Simulation summary

Calculations on the neutral Hf vacancy in ScHfPt4In2 [P-6m2, No. 187] (supercell size: 32 atoms, reference: pure elements) with HSE06 (remark: doubtful: it includes the strain energy of another functional's geometry) yield a ΔEf of 4.34 eV.